1. trigonal Mg4SeTe3 (space group P3m1, no. 156), -0.5% (0001) biaxial strain: PBE lattice parameter a 4.497 Å, lattice parameter c 14.74 Å, density 3.596 g/cm^3, nearest-neighbor distance averaged over all atoms 2.722 Å, minimum distance from Se to its nearest neighbors 2.590 Å, longest Se–neighbour distance in the first coordination sphere 2.683 Å
2. tetragonal ZrHfSr2O6 (space group I4/m, no. 87): PBE calculated band gap Eg 3.9 eV
3. monoclinic Ge5SnN8 (space group Pm, no. 6), +0.5% (100) biaxial strain: PBE electron band mass 0.19 m₀
4. rhombohedral Hf2Si3C4Ge (space group R3m, no. 160): r2SCAN (remark: doubtful: it includes the strain energy of another functional's geometry) formation energy -0.1 eV/atom